OH-terminated amorphous SiO₂ (4.1 OH nm⁻²), reaction O-H* + HfCp(NMe2)3 → O-Hf(C5H5)(NMe2)2* + HNMe2 (HfCp(NMe2)3 = (cyclopentadienyl)tris(dimethylamido)hafnium) at a full inhibitor layer of 1,2,4-triazole (bound by triazole + OH* → C2H2N3* + H2O; 3.4 per nm²), less one molecule per cell,, at a gas pressure of 10 Pa, in a 1.45 nm² simulation cell by transition-state theory on HSE06-D3(BJ)//r2SCAN+rVV10 (remark: not checked against measurements; from a constrained structure, not a true saddle; one patch of a glass that a learned potential made; the slab has a lower form; with estimated vibrations) → log₁₀ of the net reaction rate per surface site (s⁻¹) at 150 °C, side reactions ignored -1.9, log₁₀ of the net reaction rate per surface site (s⁻¹) at 250 °C, side reactions ignored -2.5, log₁₀ of the net reaction rate per surface site (s⁻¹) at 350 °C, side reactions ignored -2.9